## Rb2NiS2 (Immm), As substituting for S, 25% As
TASK results
total magnetic moment per cell: 1 Bohr magnetons
maximum local spin moment: 0.349 Bohr magnetons

## HfTi3O8 (Immm), neutral O vacancy (site 2 of 3), 36-atom cell
r2SCAN meta-GGA results
total magnetic moment per cell: 2 Bohr magnetons
maximum local spin moment: 0.234 Bohr magnetons

## Al5In3P8 (R3m), neutral P vacancy defect (Vac_{P}) (site 3 of 8), 48-atom cell
DFT (PBEsol) results
remark: doubtful: the moment doesn't fit the electron count, so bands are partly filled on this k-mesh
total magnetic moment per cell: 0.851 Bohr magnetons
maximum local spin moment: 0.080 Bohr magnetons

## RbAmCO5 (P63/mmc), Zr substituting for Am, 16.7% Zr
DFT (PBEsol) results
total magnetic moment per cell: 19 Bohr magnetons
maximum local spin moment: 3.208 Bohr magnetons

## MnFrF3 (Pm-3m), Cu substitutional on Mn (Cu_{Mn}), 1 in 6
PBEsol+U results
total magnetic moment per cell: 3.994 Bohr magnetons
maximum local spin moment: 4.681 Bohr magnetons

## MgCa2Se3 (Immm), As substitutional on Se (As_{Se}) (site 2 of 2), 1 in 15
r2SCAN meta-GGA results
total magnetic moment per cell: 1 Bohr magnetons
maximum local spin moment: 0.448 Bohr magnetons

## In2Si2O7 (Fd-3m), Au substituting for Si, 1 in 8
PBEsol+SOC results
total magnetic moment per cell: 0.990 Bohr magnetons
maximum local spin moment: 0.353 Bohr magnetons
max. abs. orbital moment on a single atom: 0.132 Bohr magnetons

## 24R-SiC (R3m), Cl substitutional on C (Cl_{C}) (site 3 of 8), 3.12% Cl
DFT (PBEsol) results
remark: doubtful
total magnetic moment per cell: 0.386 Bohr magnetons
maximum local spin moment: 0.018 Bohr magnetons

## FeIr3 (Pm-3m), In substituting for Ir, 1 in 24
r2SCAN+rVV10 results
remark: doubtful
total magnetic moment per cell: 29.99 Bohr magnetons

## NaFrH2 (P4/nmm), neutral H vacancy defect (Vac_{H}) (4-fold site), 32-atom cell
BEEF-vdW results
total magnetic moment per cell: 0.999 Bohr magnetons
maximum local spin moment: 0.014 Bohr magnetons

## ZnHgC4N4S4 (P1), neutral C-on-N antisite (C_{N}), 28-atom cell
DFT-LDA results
total magnetic moment per cell: 1 Bohr magnetons
maximum local spin moment: 0.420 Bohr magnetons

## SiN2 (Pa-3), Co substituting for Si, 1 in 16
r2SCAN meta-GGA results
total magnetic moment per cell: 1 Bohr magnetons
maximum local spin moment: 0.803 Bohr magnetons

## InSb (P3m1), As substitutional on In (As_{In}), 1 in 18
SOGGA results
remark: doubtful
total magnetic moment per cell: 0.215 Bohr magnetons
maximum local spin moment: 0.016 Bohr magnetons

## Zn4Cd3O7 (R3m), neutral Cd vacancy defect (Vac_{Cd}) (site 2 of 3), 42-atom cell
HSEsol results
remark: doubtful
total magnetic moment per cell: 2 Bohr magnetons

## layered hexagonal MoMgN2, Zn substitutional on Mo (Zn_{Mo}), 1 in 8
AK13 results
remark: doubtful: the moment doesn't fit the electron count, so bands are partly filled on this k-mesh
total magnetic moment per cell: 2.127 Bohr magnetons
maximum local spin moment: 0.612 Bohr magnetons

## SnPbO3 (R-3), Bi substitutional on Sn (Bi_{Sn}), 1 in 8
DFT-LDA results
total magnetic moment per cell: 1 Bohr magnetons
maximum local spin moment: 0.221 Bohr magnetons

## C40 CrSi2 (P6222), Mg substitutional on Si (Mg_{Si}), 1 in 18
DFT (PBEsol) results
remark: doubtful: the moment doesn't fit the electron count, so bands are partly filled on this k-mesh
total magnetic moment per cell: 0.637 Bohr magnetons
maximum local spin moment: 0.123 Bohr magnetons

## TiTaNb2Co8 (P-4m2), Pb substituting for Nb, 1 in 4
DFT-LDA results
remark: doubtful
total magnetic moment per cell: 0.722 Bohr magnetons

## HfCl2Br2 (P2/c), Te substituting for Br, 1 in 12
DFT (PBEsol) results
total magnetic moment per cell: 1 Bohr magnetons
maximum local spin moment: 0.865 Bohr magnetons

## SnZrRa2O6 (Fm-3m), neutral Ra-on-Zr antisite (Ra_{Zr}), 40-atom cell
rev-vdW-DF2 results
remark: doubtful
total magnetic moment per cell: 0.249 Bohr magnetons
maximum local spin moment: 0.039 Bohr magnetons

## Ag3PSe4 (P-43n), Mo substitutional on P (Mo_{P}), 1 in 4
mBEEF results
total magnetic moment per cell: 1 Bohr magnetons
maximum local spin moment: 0.989 Bohr magnetons

## Al2Mg3Se6 (R3), neutral Al-on-Mg antisite (Al_{Mg}), 33-atom cell
r2SCAN meta-GGA results
total magnetic moment per cell: 1 Bohr magnetons
maximum local spin moment: 0.175 Bohr magnetons

## chalcopyrite CuBSe2, I substitutional on Se (I_{Se}), 1 in 16
PBEsol+U results
total magnetic moment per cell: 0.998 Bohr magnetons
maximum local spin moment: 0.175 Bohr magnetons

## Al8Cr4Lu (I4/mmm), neutral interstitial H (H_{i}), 26-atom cell
DFT (PBEsol) results
remark: doubtful
total magnetic moment per cell: 1.304 Bohr magnetons

## Fe3Se4 (R-3), S substituting for Se (4-fold site), 1 in 16
HISS results
total magnetic moment per cell: 32 Bohr magnetons
maximum local spin moment: 3.068 Bohr magnetons

## MoS2Cl3 (P21/c), neutral Mo-on-Cl antisite (Mo_{Cl}) (site 3 of 3), 24-atom cell
DFT-LDA results
remark: doubtful: the moment doesn't fit the electron count, so bands are partly filled on this k-mesh
total magnetic moment per cell: 0.819 Bohr magnetons
maximum local spin moment: 0.638 Bohr magnetons

## ZnCu2GeTe4 (I-4), Ni substitutional on Zn (Ni_{Zn}), 1 in 4
WC results
remark: doubtful: the moment doesn't fit the electron count, so bands are partly filled on this k-mesh
total magnetic moment per cell: 0.578 Bohr magnetons
maximum local spin moment: 0.207 Bohr magnetons

## ScLuLa2O6 (P-6m2), Ti substitutional on Lu (Ti_{Lu}), 1 in 4
r2SCAN+D3(BJ)-ATM results
total magnetic moment per cell: 1 Bohr magnetons
maximum local spin moment: 0.104 Bohr magnetons

## Ba2Ca2PBiO (I4mm), neutral P vacancy, 35-atom cell
r2SCAN+D3(BJ)-ATM results
remark: doubtful
total magnetic moment per cell: 0.500 Bohr magnetons
maximum local spin moment: 0.022 Bohr magnetons

## BiSbSeTe2, Ge substitutional on Sb (Ge_{Sb}) in a sheet, 1 in 7
HSE12s results
remark: doubtful
total magnetic moment per cell: 1 Bohr magnetons

## wolframite-type MoNiO4, N substitutional on O (N_{O}) (next to 1 Mo and 2 Ni), 1 in 16
DFT (PBEsol) results
remark: not the ground state
total magnetic moment per cell: 6.959 Bohr magnetons
maximum local spin moment: 1.411 Bohr magnetons

## Zn2Cd3Mg3Se8 (P-4), neutral Cd vacancy defect (Vac_{Cd}) (site 2 of 2), 32-atom cell
r2SCAN+D4 results
remark: doubtful: the moment doesn't fit the electron count, so bands are partly filled on this k-mesh
total magnetic moment per cell: 1.801 Bohr magnetons
maximum local spin moment: 0.277 Bohr magnetons